Simulation summary

Ti4VGe3 (0001) surface [P-31m]; DFT-r2SCAN (remark: on (0001), next to Ti); barrier to splitting adsorbed N2 in r2SCAN 0.65 eV
SrPtIn (101) surface [Pnma]; DFT-r2SCAN (remark: on (101), next to Pt and Sr); barrier to splitting adsorbed N2 in r2SCAN 3.02 eV; barrier to splitting gaseous N2 in r2SCAN 2.85 eV; transition-state energy for splitting N2 in r2SCAN 2.853 eV
Hf3CuO [Cmcm], (130) surface; DFT-r2SCAN (remark: on (130), next to Cu and Hf); barrier to splitting adsorbed N2 in r2SCAN 1.06 eV
W2CoB2 (112) surface [Immm]; DFT-r2SCAN (remark: on (112), next to B, Co and W); barrier to splitting adsorbed N2 in r2SCAN 1.00 eV; barrier to splitting gaseous N2 in r2SCAN 0.19 eV; energy of N2's fragments side by side in r2SCAN -2.36 eV; transition-state energy for splitting N2 in r2SCAN 0.195 eV